Computed values

Task: estimate the GGA-PBE result for In₃GaN₄ [Pm, #6] (-2% biaxial strain in the (001) plane).
Answer: V/N 14.6 A^3/atom

Task: estimate the MACE-MPA-0 (machine-learned potential) result for HgMg2SSe2 [Imm2].
Answer: ΔEf -0.91 eV/atom

Task: estimate the GGA-PBEsol result for Pb₃HgVP₄ [P4̄3m, #215] (at 2 GPa) (remark: doubtful).
Answer: density of electronic states g(E) within roughly 0.2 eV on either side of the Fermi level 0.472 states/eV per atom

Q: What does EAM (force field) give for NiAgCu₄Al₂ [R3m, #160]?
A: The V/N is 13.8 A^3/atom.

Q: What does GGA-PBE give for SnPb₈Si [Cm, #8]?
A: The V/N is 40.7 A^3/atom.

Q: What does GGA-PBEsol give for a two-dimensional (2D) nanosheet of CaH₂O₂?
A: The lowest optical-branch frequency at the BZ center (negative for an imaginary mode) is 242.8 1/cm.

Q: What does GGA-PBE give for CrMoN2 [P-3m1] (remark: doubtful)?
A: The ΔEf is -0.42 eV/atom.

Q: What does EAM (force field) give for AuAg₃ [Cmmm, #65] (remark: without LO-TO splitting)?
A: The top zone-centre optical mode is 182 1/cm.